{"formula": "trigonal MnI₂ (manganous iodide)", "sg": "P3̄m1", "xc": "r²SCAN+U+rVV10", "rms displacement along one axis at 0 K (Mn) [Å]": 0.055, "rms displacement along one axis at 0 K (I) [Å]": 0.044}
{"formula": "PbFCl-type praseodymium oxide chloride", "sg": "P4/nmm", "xc": "r2SCAN", "rms displacement along one axis at 0 K (Pr) [Å]": 0.032, "rms displacement along one axis at 0 K (O) [Å]": 0.054, "rms displacement along one axis at 0 K (Cl) [Å]": 0.058}
{"formula": "orthorhombic Gd₃AlO₆", "sg": "Cmc2₁", "xc": "r2SCAN", "rms displacement along one axis at 0 K (Gd) [Å]": 0.030, "rms displacement along one axis at 0 K (Al) [Å]": 0.043, "rms displacement along one axis at 0 K (O) [Å]": 0.055}
{"formula": "orthorhombic Gd₂SnS₅", "sg": "Pbam", "xc": "r2SCAN", "rms displacement along one axis at 0 K (Gd) [Å]": 0.035, "rms displacement along one axis at 0 K (Sn) [Å]": 0.036, "rms displacement along one axis at 0 K (S) [Å]": 0.050}